crystal	case	functional	remark	result
non-crystalline In–Ga–Zn oxide with [In]:[Ga]:[Zn] = 2:1:1	In atom (bonded to 4 O; to 5 O without the defect; 2.49 Å from the defect) at an O vacancy (charge +2; the missing O was bonded to 1 In and 2 Ga; nearest metals Ga at 2.3 Å, In at 2.5 Å, Ga at 2.6 Å, In at 3.1 Å and In at 3.6 Å)	HSE06 on r²SCAN geometries	such values missed their lab check, which had only other elements; a learned potential made the glass	C_Q(¹¹⁵In) -177 MHz
amorphous InGaZnO4	Zn atom (bonded to 4 O; 2.83 Å from the defect) at an O vacancy (charge +2; the missing O was bonded to 2 In and 1 Zn; nearest metals In at 2.0 Å, In at 2.1 Å, Zn at 2.8 Å, Zn at 3.5 Å and Ga at 3.6 Å)	LAK on r²SCAN geometries	such values missed their lab check; a learned potential made the glass; includes a lasting rearrangement of the glass	⁶⁷Zn quadrupolar coupling constant C_Q 15.2 MHz